First-principles data

formula; space group; case; theory; result
cubic perovskite potassium tantalate; -; -2.4% uniaxial strain along [001]; LAK; "energy relative to the unstrained cell 11.22 meV/atom; uniaxial stress, positive in tension -11.38 GPa"
YScIn2N4; P4mm, no. 99; -3% uniaxial strain along [001]; r2SCAN meta-GGA; "energy relative to the unstrained cell 9.581 meV/atom; uniaxial stress, positive in tension -8.172 GPa"
NiAs-type magnesium telluride; -; +1.5% biaxial strain in the (0001) plane, other dimensions held; r2SCAN+D3(BJ)-ATM; "energy relative to the unstrained cell 4.486 meV/atom; mean in-plane stress, positive in tension 1.791 GPa"
Hg4Zn2S3Se3; P3m1, no. 156; -0.75% biaxial strain in the (0001) plane; DFT-LDA; "energy relative to the unstrained cell 0.768 meV/atom; mean in-plane stress, positive in tension -0.679 GPa"
RbCO3; R-3c; -2.4% biaxial strain in the (11-20) plane; DFT (PBEsol); "energy relative to the unstrained cell 1.560 meV/atom; mean in-plane stress, positive in tension -0.547 GPa"
LiZrRhSn; F-43m, no. 216; -1.5% biaxial strain in the (001) plane; DFT-LDA; "energy relative to the unstrained cell 4.799 meV/atom; mean in-plane stress, positive in tension -3.205 GPa"
rhombohedral aluminum carbide; R-3m, no. 166; +1.8% shear strain between [0001] and [11-20]; DFT-LDA; "energy relative to the unstrained cell 1.263 meV/atom; shear stress 2.035 GPa"
Ag2BiAsO6; C2, no. 5; +2.4% uniaxial strain along [100]; r2SCAN+SOC; "energy relative to the unstrained cell 3.271 meV/atom; uniaxial stress, positive in tension 3.234 GPa"
Pt3Pd; I4/mmm, no. 139; -1.5% biaxial strain in the (001) plane; PET-OMAD-S (machine-learned potential); "energy relative to the unstrained cell 3.827 meV/atom; mean in-plane stress, positive in tension -2.941 GPa"
ordered Hg0.4Zn0.6S; R3m, no. 160; +2% uniaxial strain along [11-20]; Stillinger-Weber (force field); "energy relative to the unstrained cell 2.375 meV/atom; uniaxial stress, positive in tension 1.771 GPa"
ZrTiPt2Si2; P-4m2, no. 115; -2.4% biaxial strain in the (100) plane, other dimensions held; r2SCAN+D3(BJ); "energy relative to the unstrained cell 27.85 meV/atom; mean in-plane stress, positive in tension -11.13 GPa"
CdAlSbSe; R3m, no. 160; -3.6% biaxial strain in the (0001) plane; DFT-LDA; "energy relative to the unstrained cell 25.54 meV/atom; mean in-plane stress, positive in tension -4.253 GPa"